A surface Ni atom (bonded to 4 Si, and to Ga of the adsorbate; 0.1 Å above the adsorbate-free surface's top heavy atom) beside reacted GaEt3 (split into C2H5Ga (on Ni) and 2 × C2H5 (on Si)) on clean NiSi(010) (Pnma setting, b the shortest axis) (at a coverage of 0.89/nm²) was studied in r2SCAN ΔSCF on r2SCAN+rVV10 geometries (remark: its lab check passed, but had no case like this; the thin slab distorts; the surface is metastable, as it has a lower form; other products may be lower), where its core-level Ni 2p3/2 binding-energy shift (relative to the substrate's own line) equals -0.42 eV, its initial-state part of the Ni 2p3/2 shift (relative to the substrate's own line) equals -0.45 eV and its final-state (screening) part of the Ni 2p3/2 shift (relative to the substrate's own line) equals 0.03 eV.